Calculated properties

At the PBEsol on HSE06 geometries level, an interstitial Re atom (Re_{i}) in Si (elemental silicon) (net charge -1, total spin 1, approximate point group Td) (remark: sensitive to the k-mesh) shows a combined contribution of all rhenium atoms to the net spin magnetisation of 0.30 electrons and a combined contribution of all silicon atoms to the net spin magnetisation of 1.70 electrons.